Computed values

In3AlAs4 in P-43m, Cd on In's site, an ordered alloy / r2SCAN+rVV10 / Bader charge on Cd for defect charge state q = 0: 0.54 e / Bader charge on Cd for defect charge state q = -1: 0.54 e